DFT results

Compound; Space group; Case; Theory; Remark; Transverse Lorentz-force magnetoresistance Δρ/ρ (mean over three axes, B × MFP = 100 T nm) [%]; Transverse Lorentz-force magnetoresistance Δρ/ρ (mean over three axes, B × MFP = 1000 T nm) [%]; Longitudinal orbital magnetoresistance Δρ/ρ at Bℓ = 100 T nm, averaged over three axes [%]; Longitudinal orbital magnetoresistance Δρ/ρ at Bℓ = 1000 T nm, averaged over three axes [%]
ISe8Ta2; I422; r2SCAN-optimized geometry; PBEsol + Boltzmann transport with a constant mean free path; "not checked against measurements; without dispersion, so weakly bound layers or chains may lie too far apart"; 6.3; 71; 5.6; 69
Cd7Sc; Cmcm; after r2SCAN structural relaxation, unit cell with a < c < b; LAK + Boltzmann transport with a constant mean free path; not checked against measurements; 4.2; 82; 2.2; 33
MgNi2P; Pnma; r2SCAN-relaxed structure, c < b < a; PBEsol + Boltzmann transport with a constant mean free path; not checked against measurements; 4.1; 87; 1.7; 26
Cu4La3O2P4; I4/mmm; r2SCAN-optimized geometry; PBEsol + Boltzmann transport with a constant mean free path; not checked against measurements; 1.6; 50; 0.57; 8.7
NiPRh; P-62m; r2SCAN-optimized geometry; HSE06 + Boltzmann transport with a constant mean free path; not checked against measurements; 0.99; 43; 0.23; 6.6
InPd3; Pm-3m; r2SCAN-optimized geometry; LAK + Boltzmann transport with a constant mean free path; not checked against measurements; 1.2; 35; 0.57; 12
Au3Zr; Pmmn; after r2SCAN structural relaxation, unit cell with a < c < b; LAK + Boltzmann transport with a constant mean free path; not checked against measurements; 2.1; 43; 1.3; 19
Ni3S2; R32; r2SCAN-optimized geometry; PBEsol + Boltzmann transport with a constant mean free path; not checked against measurements; 0.37; 18; 0.094; 3.8
Al9BaNi2; P6/mmm; r2SCAN-optimized geometry; r2SCAN + Boltzmann transport with a constant mean free path; not checked against measurements; 2.8; 56; 1.4; 21
Ni3Sn-type Al3La; P63/mmc; r2SCAN-optimized geometry; PBEsol + Boltzmann transport with a constant mean free path; not checked against measurements; 3.3; 72; 1.4; 28
Li2LaTa2O7; I4/mmm; r2SCAN structure; PBEsol + Boltzmann transport with a constant mean free path; not checked against measurements; 0.43; 24; 0.25; 2.6
rock-salt ScSb; Fm-3m; r2SCAN structure; r2SCAN + spin-orbit coupling + Boltzmann transport with a constant mean free path; "not checked against measurements; without dispersion, so weakly bound layers or chains may lie too far apart"; 1.1; 69; 0.060; 1.5
BaCu2P4; Fddd; r2SCAN structure, axes a < b < c; LAK + Boltzmann transport with a constant mean free path; not checked against measurements; 1.6; 120; 0.12; 3.0
BPbSc3; Pm-3m; r2SCAN-optimized geometry; HSE06 + Boltzmann transport with a constant mean free path; not checked against measurements; 9.2; 190; 4.5; 45
cubic perovskite Cl3CsHg; -; r2SCAN-optimized geometry; r2SCAN + spin-orbit coupling + Boltzmann transport with a constant mean free path; "not checked against measurements; without dispersion, so weakly bound layers or chains may lie too far apart; its Fermi surface is small, so slight doping could change this greatly; it has a gap, or nearly one, in some functional, so may be no metal"; 4.6; 110; 0.15; 0.67
CuLuSi; P63/mmc; r2SCAN-optimized geometry; LAK + Boltzmann transport with a constant mean free path; not checked against measurements; 1.8; 66; 0.35; 7.5